## Bi2 Ga2 O7 Sr1 (R32)
DFT-PBEsol results
remark: doubtful
hole mass (harmonic mean over directions): 2.921 m_e

## O6 Sc2 Sn1 Zn1 (R3)
TASK results
hole mass (harmonic mean over directions): 2.111 m_e

## AuPbCl3 (Pm)
TASK results
remark: doubtful
hole mass (harmonic mean over directions): 2.381 m_e

## Bi1 Br2 Sb1 Te2 (Pm)
GLLB-SC results
hole mass (harmonic mean over directions): 0.846 m_e

## lithium aluminum diselenide (I4/mcm)
optB88-vdW results
hole mass (harmonic mean over directions): 0.726 m_e

## Cu2 Li1 P1 Se4 (I-42m)
DFT-HSE06 results
remark: doubtful
hole mass (harmonic mean over directions): 0.558 m_e

## ordered Cd$_{0.4}$Zn$_{0.6}$S$_{0.8}$Se$_{0.2}$ (Imm2)
r2SCAN+rVV10 results
hole mass (harmonic mean over directions): 0.407 m_e

## ordered Cd$_{0.6}$Zn$_{0.4}$Se$_{0.2}$Te$_{0.8}$ (I-4m2)
PBEsol+U results
hole mass (harmonic mean over directions): 0.150 m_e